According to r2SCAN+rVV10, Bi₂La₄N₂P in C2/m has a ⟨q_Bader⟩(La) of 1.71 e, a ⟨q_Bader⟩(Bi) of -0.91 e, a ⟨q_Bader⟩(P) of -1.70 e and a ⟨q_Bader⟩(N) of -1.66 e.
According to r²SCAN, Cs₂DyNp₃O₁₂ in R3̄m (remark: 4f levels left out) has a calculated total gap width in the non-metallic spin channel of 1.85 eV.
At the r²SCAN level, Ba2CuTeO6 in I4/mmm shows an average atomic basin volume of barium from Bader analysis of 21.4 Å3, an average atomic basin volume of copper from Bader analysis of 9.3 Å3, an average atomic basin volume of tellurium from Bader analysis of 8.4 Å3 and an average atomic basin volume of oxygen from Bader analysis of 12.6 Å3.
At the r2SCAN+rVV10 level, C18H20O in P-1 shows a C–H nearest-neighbor distance of 1.08 Å, a first-neighbor distance r(C–C) of 1.34 Å and a C–O nearest-neighbor distance of 1.37 Å.